| Formula | Symmetry | Functional | Result |
|---|---|---|---|
| monoclinic Li₂PmTbTe₄ | P2/m, No. 10 | r²SCAN+rVV10 | mean Bader charge on lithium atoms 0.91 e; mean Bader charge on promethium atoms 1.75 e; mean Bader charge on terbium atoms 1.77 e; mean Bader charge on tellurium atoms -1.33 e |
| C14H8Li2O4 | P21/c | r²SCAN+rVV10 | mean Bader charge on lithium atoms 0.91 e; mean Bader charge on hydrogen atoms 0.07 e; mean Bader charge on carbon atoms 0.22 e; mean Bader charge on oxygen atoms -1.35 e |
| orthorhombic HfTaNb₁₄ | Cmmm, No. 65 | r²SCAN | mean Bader charge on hafnium atoms 0.76 e; mean Bader charge on tantalum atoms -0.27 e; mean Bader charge on niobium atoms -0.03 e |
| Cu2MnV3(PO4)6 | P1 | r²SCAN+U | mean Bader charge on copper atoms 1.19 e; mean Bader charge on manganese atoms 1.99 e; mean Bader charge on vanadium atoms 2.31 e; mean Bader charge on phosphorus atoms 3.90 e; mean Bader charge on oxygen atoms -1.45 e |
| tetragonal Ti₄VMn₅ | P4/mmm, No. 123 | r²SCAN | mean Bader charge on titanium atoms 1.10 e; mean Bader charge on vanadium atoms 0.58 e; mean Bader charge on manganese atoms -1.00 e |
| tetragonal CaLa₂Zn | P4/mmm, No. 123 | r²SCAN | mean Bader charge on calcium atoms 0.98 e; mean Bader charge on lanthanum atoms 0.29 e; mean Bader charge on zinc atoms -1.57 e |
| tetragonal TaIrAl | I4mm, No. 107 | r²SCAN | mean Bader charge on tantalum atoms 0.53 e; mean Bader charge on iridium atoms -2.00 e; mean Bader charge on aluminum atoms 1.46 e |
| monoclinic K₂CdPuS₄ | P2/m, No. 10 | r²SCAN+rVV10 | mean Bader charge on potassium atoms 0.80 e; mean Bader charge on cadmium atoms 1.01 e; mean Bader charge on plutonium atoms 1.98 e; mean Bader charge on sulfur atoms -1.15 e |
| tetragonal Fe₅Rh₂Pt | I4/mmm, No. 139 | r²SCAN | mean Bader charge on iron atoms 0.51 e; mean Bader charge on rhodium atoms -0.67 e; mean Bader charge on platinum atoms -1.24 e |
| Mg2RhAg2 | Cmmm | r²SCAN | mean Bader charge on magnesium atoms 1.57 e; mean Bader charge on rhodium atoms -1.96 e; mean Bader charge on silver atoms -0.59 e |
| hexagonal BaPd₆Si₄ | P6̄m2, No. 187 | r²SCAN | mean Bader charge on barium atoms 1.23 e; mean Bader charge on palladium atoms -0.46 e; mean Bader charge on silicon atoms 0.38 e |
| monoclinic MnCrSbF₆ | C2/c, No. 15 | r²SCAN+U | mean Bader charge on manganese atoms 1.66 e; mean Bader charge on chromium atoms 1.58 e; mean Bader charge on antimony atoms 1.59 e; mean Bader charge on fluorine atoms -0.81 e |
| orthorhombic HfTaN₃ | Pnma, No. 62 | r²SCAN | mean Bader charge on hafnium atoms 2.40 e; mean Bader charge on tantalum atoms 2.60 e; mean Bader charge on nitrogen atoms -1.67 e |
| CrMnRh4Al2 | P4/mmm | r²SCAN | mean Bader charge on chromium atoms 0.98 e; mean Bader charge on manganese atoms 0.85 e; mean Bader charge on rhodium atoms -1.42 e; mean Bader charge on aluminum atoms 1.92 e |
| tetragonal Ca₄BiAsN | I4mm, No. 107 | r²SCAN+rVV10 | mean Bader charge on calcium atoms 1.39 e; mean Bader charge on bismuth atoms -1.75 e; mean Bader charge on arsenic atoms -1.94 e; mean Bader charge on nitrogen atoms -1.89 e |
| monoclinic Cs₅KH₆ | C2/m, No. 12 | r²SCAN+rVV10 | mean Bader charge on cesium atoms 0.76 e; mean Bader charge on potassium atoms 0.80 e; mean Bader charge on hydrogen atoms -0.76 e |